Relaxed structures from a DFT study of these cases:
- a layer of atomic H on the Si-terminated TaSi2(10-12) surface; 9.8 H atoms/nm²
- subsurface interstitial H under the Si-terminated TaSi2(10-12) surface
- inward diffusion of H at the Si-terminated TaSi2(10-12) surface
- outward diffusion of H at the Si-terminated TaSi2(10-12) surface
- the transition state for diffusion of H into the Si-terminated TaSi2(10-12) surface

They can include metastable forms, forms that only their symmetry keeps from distorting, and reference structures, such as a clean host or a free molecule. Many lattices were held, and may come from another functional. Learned potentials proposed many of the starting structures, and made any amorphous part.

A slab (10 H, 52 Si and 24 Ta atoms), relaxed in rev-vdW-DF2 with the first 24 atoms held:
86
Lattice="9.6002 0 0 0 10.607 0 0 0 23.9" pbc="T T F"
Si 1.147 6.573 5.538
Si 5.947 6.573 5.538
Si 3.547 10.157 5.5
Si 8.347 10.157 5.5
Si 2.4 2.47 5.988
Si 7.2 2.47 5.988
Si 3.654 5.536 6.361
Si 8.454 5.536 6.361
Ta 1.2 9.047 6.38
Ta 6 9.047 6.38
Ta 0 1.433 6.81
Ta 4.8 1.433 6.81
Ta 1.2 4.425 7.24
Ta 6 4.425 7.24
Si 3.654 7.937 7.259
Si 8.454 7.937 7.259
Si 2.4 0.395 7.632
Si 7.2 0.395 7.632
Si 3.547 3.315 8.12
Si 8.347 3.315 8.12
Si 1.147 6.899 8.082
Si 5.947 6.899 8.082
Si 0 9.819 8.569
Si 4.8 9.819 8.569
Si 1.252 2.264 8.936
Si 6.05 2.264 8.94
Ta 3.593 5.782 8.979
Ta 8.392 5.782 8.982
Ta 2.385 8.779 9.405
Ta 7.183 8.778 9.4
Ta 3.596 1.167 9.842
Ta 8.391 1.166 9.839
Si 1.249 4.669 9.823
Si 6.047 4.667 9.822
Si 4.783 7.75 10.2
Si 9.581 7.755 10.191
Si 1.133 0.067 10.711
Si 5.934 0.068 10.715
Si 3.55 3.645 10.693
Si 8.336 3.645 10.701
Si 2.382 6.58 11.133
Si 7.184 6.571 11.146
Si 3.651 9.644 11.539
Si 8.437 9.625 11.539
Ta 1.207 2.543 11.583
Ta 5.996 2.555 11.587
Ta 9.597 5.574 11.945
Ta 4.798 5.572 11.951
Si 8.438 1.419 12.444
Ta 1.16 8.506 12.373
Ta 5.963 8.504 12.39
Si 3.664 1.448 12.453
Si 2.397 4.544 12.763
Si 7.179 4.536 12.807
Si 3.516 7.434 13.23
Si 8.31 7.416 13.243
Si 1.177 0.324 13.324
Si 5.977 0.327 13.347
Si 9.541 3.3 13.752
Si 4.776 3.296 13.875
Ta 3.578 9.855 14.116
Ta 8.395 9.853 14.104
Si 6.004 6.41 14.19
Si 1.191 6.465 14.204
Ta 2.322 2.303 14.52
Ta 7.178 2.296 14.577
Ta 3.606 5.329 14.958
Ta 8.403 5.32 14.953
Si 1.204 8.821 15.001
Si 5.993 8.789 15.001
Si 4.725 1.238 15.258
Si 9.51 1.225 15.271
Si 1.282 4.441 15.577
Si 3.698 7.809 15.829
Si 8.561 7.802 15.82
Si 6.147 4.278 16.039
H 6.096 1.478 16.113
H 8.404 2.32 16.073
H 1.192 1.582 16.181
H 9.599 4.687 16.531
H 4.712 5.088 16.469
H 2.433 5.411 16.48
H 7.276 5.482 16.49
H 3.685 8.195 17.29
H 8.599 8.181 17.283
H 6.06 3.752 17.45

A slab (10 H, 52 Si and 24 Ta atoms), relaxed in rev-vdW-DF2 with the first 24 atoms held:
86
Lattice="9.6002 0 0 0 10.607 0 0 0 23.9" pbc="T T F"
Si 1.147 6.573 5.538
Si 5.947 6.573 5.538
Si 3.547 10.157 5.5
Si 8.347 10.157 5.5
Si 2.4 2.47 5.988
Si 7.2 2.47 5.988
Si 3.654 5.536 6.361
Si 8.454 5.536 6.361
Ta 1.2 9.047 6.38
Ta 6 9.047 6.38
Ta 0 1.433 6.81
Ta 4.8 1.433 6.81
Ta 1.2 4.425 7.24
Ta 6 4.425 7.24
Si 3.654 7.937 7.259
Si 8.454 7.937 7.259
Si 2.4 0.395 7.632
Si 7.2 0.395 7.632
Si 3.547 3.315 8.12
Si 8.347 3.315 8.12
Si 1.147 6.899 8.082
Si 5.947 6.899 8.082
Si 0 9.819 8.569
Si 4.8 9.819 8.569
Si 1.254 2.26 8.935
Si 6.049 2.26 8.943
Ta 3.593 5.781 8.977
Ta 8.392 5.782 8.979
Ta 2.383 8.78 9.405
Ta 7.186 8.781 9.402
Ta 3.593 1.163 9.844
Ta 8.391 1.166 9.841
Si 1.252 4.66 9.819
Si 6.048 4.662 9.817
Si 4.787 7.765 10.194
Si 9.584 7.756 10.19
Si 1.128 0.065 10.711
Si 5.933 0.069 10.72
Si 3.556 3.644 10.707
Si 8.338 3.637 10.686
Si 2.379 6.582 11.124
Si 7.192 6.584 11.14
Si 3.647 9.631 11.545
Si 8.438 9.627 11.54
Ta 1.192 2.538 11.584
Ta 5.988 2.545 11.596
Ta 4.8 5.604 11.933
Ta 9.594 5.561 11.94
Si 3.623 1.415 12.437
Ta 1.165 8.501 12.375
Ta 5.963 8.508 12.403
Si 8.429 1.418 12.45
Si 2.375 4.528 12.761
Si 7.217 4.541 12.755
Si 3.5 7.427 13.248
Si 8.336 7.424 13.235
Si 1.163 0.314 13.33
Si 5.946 0.337 13.35
H 4.98 4.835 13.613
Si 9.54 3.276 13.78
Si 4.753 3.073 13.946
Ta 3.571 9.832 14.132
Ta 8.373 9.859 14.104
Si 1.197 6.449 14.175
Si 6.041 6.502 14.254
Ta 2.329 2.288 14.537
Ta 7.173 2.268 14.633
Ta 3.645 5.284 14.944
Ta 8.425 5.337 14.946
Si 1.206 8.822 15.018
Si 6.018 8.849 15.043
Si 9.511 1.205 15.296
Si 4.699 1.127 15.395
Si 1.298 4.426 15.592
Si 6.134 4.37 15.688
Si 3.883 7.772 15.832
Si 8.637 7.816 15.839
H 8.396 2.277 16.131
H 6.085 1.41 16.188
H 1.195 1.532 16.204
H 0.045 4.742 16.545
H 7.249 5.404 16.489
H 2.452 5.459 16.453
H 4.856 4.71 16.593
H 3.796 8.111 17.302
H 8.597 8.189 17.304
